Simulation summary

Y3LuS3O4 (space group Amm2); r²SCAN; average distance between Lu and its 4 nearest neighbours 2.190 angstrom